Calculated properties

Task: estimate the RPBE result for a single Co atom adsorbed at the B step edge (triangular microfacet) of Ru(0001).
Answer: energy at the step's foot relative to the terrace -0.467 eV

Task: estimate the r2SCAN+rVV10 result for a single Zn adatom at an A step (with a square microfacet) of Os(0001).
Answer: energy at the step's foot relative to the terrace -1.086 eV